compound	space group	system	functional	remark	result
cristobalite-like germanium diselenide	I-42d	P-for-Ge substitution	HSE	-	distance from the P atom to its nearest neighbour, Se (charge +1) 2.22 Å; displacement of the P atom from the lattice site (charge +1) 0.01 Å; distance from the P atom to its nearest neighbour, Se (charge -1) 2.31 Å; displacement of the P atom from the lattice site (charge -1) 0.48 Å
monoclinic As2Se3	P21/c	P on As's site, on the 4e site with 3 Se neighbours at a mean 2.42 Å	DD-RSH-CAM	this charge state isn't settled	distance from the P atom to its nearest neighbour, Se (charge 0) 2.28 Å; displacement of the P atom from the lattice site (charge 0) 0.12 Å; distance from the P atom to its nearest neighbour, Se (charge -2) 2.27 Å; displacement of the P atom from the lattice site (charge -2) 0.27 Å
2H-tungsten diselenide	-	P-for-W substitution	DD-RSH-CAM	-	distance from the P atom to its nearest neighbour, Se (charge +1) 2.38 Å; displacement of the P atom from the lattice site (charge +1) 0.82 Å; distance from the P atom to its nearest neighbour, Se (charge 0) 2.37 Å; displacement of the P atom from the lattice site (charge 0) 0.80 Å; distance from the P atom to its nearest neighbour, Se (charge -1) 2.38 Å; displacement of the P atom from the lattice site (charge -1) 0.81 Å
ZnSe (zinc selenide)	-	P-for-Zn substitution	r²SCAN	-	distance from the P atom to its nearest neighbour, Se (charge +3) 2.27 Å; displacement of the P atom from the lattice site (charge +3) 0.01 Å; distance from the P atom to its nearest neighbour, Zn (charge -1) 2.34 Å; displacement of the P atom from the lattice site (charge -1) 0.89 Å